Calculated properties

BiSbSe2Te in R3m, (0001) biaxial strain, ε∥ = +2.4%, ε⊥ = 0 | DFT (LDA) | frequency of the lowest Γ-point optical mode (negative values denote imaginary frequencies): 47.79 cm-1
silver tetrafluoroborate in Cmcm | DFT-PBE (remark: doubtful) | hole effective mass (harmonic mean over directions): 4.825 m_0